Cu3NbSeS3 in R3m
functional: r²SCAN
powder d: 7.93 pm/V
largest d with pump and harmonic polarised alike: 10.9 pm/V
Miller ratio: 0.052 pm/V

monoclinic ZnTi(BO3)2 in P21/c, no. 14, 300 K
functional: r²SCAN
frequency below which heat is carried (50%): 81 cm-1
frequency below which heat is carried (90%): 322 cm-1